According to MACE-MPA-0 (machine-learned potential), rhombohedral Zn4SiGe3O12 (space group R3) has a shear modulus (VRH average) of 100.5 GPa, a Hill Young's modulus E_H of 256.9 GPa, a highest zone-center phonon frequency of the computed cell of 709.2 cm⁻¹, a ΔE_mix vs. R3c ZnGeO3 and R3c ZnSiO3 of 4.145 meV/atom, a Hill-averaged Poisson ratio of 0.278 and a v_L (polycrystal) of 7.370 km/s. According to PET-MAD-S 1.6 (machine-learned potential), monoclinic Na3Fr2Br5 (space group C2/m) has a shear modulus (VRH average) of 7.89 GPa, a Hill Young's modulus E_H of 20.23 GPa, a Hill-averaged Poisson ratio of 0.282, a v_L (polycrystal) of 2.489 km/s, a polycrystalline transverse sound velocity of 1.371 km/s and a Debye temperature from elastic constants of 137.5 K. At the MACE-MPA-0 (machine-learned potential) level, orthorhombic Ga2AlCo3Mn3Ta3 (space group Imm2) shows a shear modulus (VRH average) of 92.27 GPa, a Hill Young's modulus E_H of 241.2 GPa, a highest zone-center phonon frequency of the computed cell of 339.6 cm⁻¹, a ΔE_mix vs. F-43m TaMnCoGa and F-43m TaMnCoAl of 1.455 meV/atom, a Hill-averaged Poisson ratio of 0.307 and a v_L (polycrystal) of 5.494 km/s. According to r2SCAN+D3(BJ), monoclinic AsS (arsenic monosulfide) (space group C2/m) (remark: doubtful: it relaxed to a cell whose proportions differ from the given one's by over 8%) has a shear modulus (VRH average) of 14.05 GPa, a Hill Young's modulus E_H of 34.70 GPa and a Hill-averaged Poisson ratio of 0.235.